First-principles data

orthorhombic Sr2Sn (Pnma, No. 62); r²SCAN; density 4.25 g cm⁻³; energy relative to the most stable decomposition products -65 meV atom⁻¹; cohesive energy 3.02 eV/atom [measured: density = 4.29 g/cm³ (NiSiTi type, X-ray diffraction)]
monoclinic GeSbSe (C2/m, No. 12); G0W0 with spin-orbit coupling; calculated energy gap 0.71 eV
tetragonal RuCuBe2 (P4/mmm, No. 123), (211) facet; r²SCAN; E_surf 2.78 J m-2
monoclinic Ca3Al2As4 (C2/c, No. 15); r2SCAN+rVV10; formation enthalpy -1.15 eV/atom
trigonal Bi4SnTe7 (P-3m1, No. 164); the study of doping limits (r2SCAN+rVV10, against HSE06's band edges); depth of the n-type pinning level below the bottom of the conduction band 0.232 eV; p-type doping limit above the VBM 0.13 eV
monoclinic SmAgZnP2 (P2/m, No. 10); HSE; V/N 19.9 Å³ per atom
triclinic NaClO4·2H2O (P-1, No. 2); r2SCAN+rVV10; shear modulus 6 GPa; modulus of elasticity in tension 15 GPa
cubic CdZn3S4 (P-43m, No. 215), interstitial N atom (N_i); r2SCAN, against HSE06's band edges; donor ionisation energy (EC − ED) 1.71 eV; energy of the defect's acceptor level (E_VBM = 0) 2.28 eV; depth ΔE of the deepest defect level from the closer of Ec and Ev 1.23 eV